hybrid DFT (HSE06) predicts that the Si vacancy (V_Si) near the SiO$_{2}$/4H-SiC(1$\bar{1}$00) interface (1.0 Å into the 4H-SiC from interface 1, at a site bonded to 3 C + 1 O) (remark: one site in one model; one charge is only metastable; the defect moves or rebonds away from this site; includes a wider rearrangement of the stack; its rebonding leaves an atom further out short of a bond; this method missed its lab check) has a trap energy E$_{T}$ − E$_{V}$ for the -1/-4 transition, with E$_{V}$ of 4H-SiC of 3.66 eV, an ε(-1/-4) relative to the conduction band minimum of 4H-SiC, measured downward of -0.53 eV, a Fermi level above the amorphous SiO$_{2}$ VBM at which charge states -1 and -4 have equal formation energy of 5.81 eV and an energy from the -1/-4 transition level up to the amorphous SiO$_{2}$ CBM of 1.66 eV. hybrid DFT (HSE06) gives a complex of added chlorine and a trivalent carbon center (back-bonded to three Si) near the interface in Al$_{2}$O$_{3}$-covered 4H-SiC(0001) (1.0 Å into the 4H-SiC from interface 2, the C face, (000-1), of 4H-SiC against Al2O3) (remark: one site in one model; a metastable level; a lower structure may be missing; includes a wider rearrangement of the stack; the carrier is trapped on other atoms nearby; this method missed its lab check) a trap energy E$_{T}$ − E$_{V}$ for the 0/-1 transition, with E$_{V}$ of 4H-SiC of 1.58 eV.